Simulation summary

Task: estimate the AM05 result for tetragonal V8WMn3 (P-4m2) (remark: doubtful: it includes the strain energy of another functional's geometry).
Answer: energy of mixing from WV2 and MnV2 in the Fd-3m structure 25.91 meV/atom